Computed values

Ag2SiS3 (100) surface (Cmc21), thickness t = 5.7 Å
functional: HSE12s
theoretical electronic band gap: 3.22 eV